SnSSe (C2/c, No. 15), two-dimensional (2D) nanosheet, 2L by HISS (remark: doubtful) → CBM effective mass 0.33 m_0
LaHS2 (P21/m) by PBEsol → CBM effective mass 1.58 m_0
LiBaSr₃Bi₃O₁₂ (R3̄m, No. 166) by TASK → CBM effective mass 0.42 m_0
MgZn₂NiO₄ (Cmmm, No. 65) by PBEsol (remark: doubtful) → CBM effective mass 1.19 m_0
NaBaAgSnSe₄ (I4̄, No. 82) by HSE06 → CBM effective mass 0.24 m_0
SrAgAuSiTe₃Se (P1, No. 1) by r2SCAN (remark: doubtful: two programs disagree under PBEsol) → CBM effective mass 0.42 m_0
beta-copper monoiodide (P3̄m1, No. 164), two-dimensional (2D) nanosheet, 3L by r2SCAN+D3(BJ) → CBM effective mass 0.32 m_0
In₃AlGaP₅ (C222₁, No. 20) by PBEsol (remark: doubtful: it relaxed to a cell whose proportions differ from the given one's by over 8%) → CBM effective mass 0.09 m_0
Sr₆Co₂C₆P₅N (Pm, No. 6) by r2SCAN+rVV10 → CBM effective mass 1.12 m_0
VAlO₃ (P2₁/m, No. 11) by HISS (remark: not the ground state; doubtful) → CBM effective mass 4.24 m_0
Al₆N₅As (P31m, No. 157) by r2SCAN → CBM effective mass 0.29 m_0
Cd₃SSeTe (Cc, No. 9) by LDA → CBM effective mass 0.05 m_0
ordered Sr₀.₅Ca₀.₅S (I4₁/amd, No. 141) by r2SCAN (remark: doubtful) → CBM effective mass 0.42 m_0
InGa₄PAs₄ (R3m, No. 160) by r2SCAN → CBM effective mass 0.05 m_0
BiSO (I4/mmm, No. 139) by HSE06 → CBM effective mass 0.34 m_0
Cs₄ClF₃ (Pm3̄m, No. 221) by PBEsol → CBM effective mass 0.42 m_0
CuNbO3 (R-3) by TASK → CBM effective mass 2.42 m_0
Ca₃HfZr₂N₆ (C2/m, No. 12) by PBEsol (remark: doubtful) → CBM effective mass 0.24 m_0
BaAg₂SiSe₂Te₂ (C2, No. 5) by r2SCAN+rVV10+SOC → CBM effective mass 0.45 m_0
potassium metatantalate (Amm2, No. 38) by HSEsol → CBM effective mass 0.39 m_0 [experimental value: KTaO3 (phase not stated): electron mass 0.8 m_e (n-type, slightly oxygen-deficient, from transport, transport measurements)]
PbGe₃Sn₈S₈Te₂Se₂ (Cm, No. 8) by r2SCAN → CBM effective mass 0.51 m_0
Al3PAsSb (C2221) by LDA (remark: doubtful) → CBM effective mass 0.30 m_0
magnesium wolframate (C2/c, No. 15), two-dimensional (2D) nanosheet, 2L by r2SCAN+D3(BJ) → CBM effective mass 2.08 m_0
Ag2TeCl6 (R-3) by HSE06+D3(BJ) (remark: doubtful) → CBM effective mass 1.40 m_0
Ac₄Se₂TeSH₄ (C2/m, No. 12) by mTASK → CBM effective mass 0.38 m_0
Cs3RbK2Sb2 (P3m1) by HSE06 → CBM effective mass 0.20 m_0
MgPb₃S₃Se (Cm, No. 8) by r2SCAN+rVV10 → CBM effective mass 0.25 m_0
ordered AlP₀.₆As₀.₄ (C2, No. 5) by LDA (remark: doubtful) → CBM effective mass 0.32 m_0
MgCu2SiTe2S2 (Pmn21) by PBEsol → CBM effective mass 0.20 m_0
ordered InSe₀.₅S₀.₅ (Imm2, No. 44), two-dimensional (2D) nanosheet, 1L nanosheet by r2SCAN+D3(BJ) → CBM effective mass 0.23 m_0
Ga₄AlP₄As (I4̄m2, No. 119) by r2SCAN → CBM effective mass 0.36 m_0
PbGeTeO6 (P312) by r2SCAN → CBM effective mass 0.42 m_0